DD-PBE0 on HSE06 geometries predicts that a complex of a C antisite on the Si site and N replacing C in 3C-silicon carbide [F-43m] (3C polytype, charge 0, spin 1/2, about C3v symmetry, nucleus: C with 4 Si at 1.88 to 1.89 Å, 5.12 Å from the atom with the most spin) has an isotropic HFCC for ¹³C of 11.3 MHz, a b(¹³C) (where A∥ = a + 2b) of 0.12 MHz and a local spin population from Voronoi analysis of 0.003 electrons.